Simulation summary

| compound | symmetry | functional | hole eff. mass (directional harmonic avg.) [m_e] | Voigt–Reuss–Hill shear modulus [GPa] | E_Hill [GPa] | ν (Hill average) | polycrystalline longitudinal sound velocity [km/s] |
|---|---|---|---|---|---|---|---|
| HgZn₄SeTe₄ | Cm | PBEsol | 0.383 | 22.23 | 58.10 | 0.307 | 3.568 |